Computed values

r²SCAN+rVV10 predicts that trigonal Sc2C(0001) deposited on orthorhombic GeS(100) has a minimum atom–atom distance between film and substrate of 2.53 Å and an interface dipole Δ of 0.0580 eV.
a dielectric-dependent hybrid + SOC gives β-Ga2O3/β-Al1.25In0.5Ga0.25O3 on β-Al1.25In0.5Ga0.25O3(010) (remark: this method failed a lab check: barrier for holes) a hole barrier from β-Ga2O3 into β-Al1.25In0.5Ga0.25O3 of 0.146 eV.
r²SCAN+rVV10 gives cubic GaP(100) deposited on tetragonal PdSe(001) a work of interfacial separation of 1.70 J/m2, a minimum atom–atom distance between film and substrate of 2.24 Å and an interface dipole Δ of -0.595 eV.
r²SCAN+rVV10 with HSE06 band edges gives orthorhombic MoP2(021)/monoclinic Y2MoO6(100) (remark: this method failed a lab check: a barrier's change between two metals on one substrate) an electron injection barrier of 0.484 eV and a hole injection barrier of 2.85 eV.